Computed values

Formula, Case, Method, Remark, Result
the reaction CCHCHC(CC)CC* → CCHCHCCC* + C2* on Ru(10-11), -, harmonic transition-state theory on RPBE//rev-vdW-DF2, "the barrier may be far too high, as the path may not begin at the reactant's lowest pose", "lg(k_fwd/s⁻¹) at 200 °C 2.8; lg(k_fwd/s⁻¹) at 300 °C 4.7; lg(k_fwd/s⁻¹) at 400 °C 6.1; log10 of the reverse rate constant in s⁻¹ at 300 °C, per site at unit coverages 0.3"
reaction Al(Me-amd)(CH3)2* → Al(Me-amd)(CH3)* + CH3* on Al-terminated θ-CuAl2(001), "Me-amd: N,N'-dimethylacetamidinate", harmonic transition-state theory on r2SCAN+rVV10//rev-vdW-DF2, "the same calculation in rev-vdW-DF2 missed its lab check on barriers; no saddle, as the path falls straight to the products", "lg(k_fwd/s⁻¹) at 200 °C 9.1; lg(k_fwd/s⁻¹) at 300 °C 9.5; lg(k_fwd/s⁻¹) at 400 °C 9.8; log10 of the reverse rate constant in s⁻¹ at 300 °C, per site at unit coverages 9.7; log10 of the reactive sticking coefficient at 300 °C 0.0"
the reaction MoI2* + H* → MoI* + HI* on Si-terminated Mo3Si(110), -, harmonic transition-state theory on rev-vdW-DF2, "this method missed its lab check on barriers; probably too high; only an estimate, as no saddle converged", "log10 of the forward rate constant in site⁻¹ s⁻¹ at 200 °C and unit coverages -3.5; log10 of the forward rate constant in site⁻¹ s⁻¹ at 300 °C and unit coverages -0.2; log10 of the forward rate constant in site⁻¹ s⁻¹ at 400 °C and unit coverages 2.1; log10 of the reverse rate constant in s⁻¹ at 300 °C, per site at unit coverages 11.4"
the reaction CCHCHCHCHC* → CCHCHCHCC* + H* on Ir(111), -, harmonic transition-state theory on r2SCAN+rVV10//rev-vdW-DF2, the same calculation in rev-vdW-DF2 missed its lab check on barriers, "lg(k_fwd/s⁻¹) at 200 °C -3.0; lg(k_fwd/s⁻¹) at 300 °C 0.0; lg(k_fwd/s⁻¹) at 400 °C 2.2; log10 of the reverse rate constant in s⁻¹ at 300 °C, per site at unit coverages 2.8"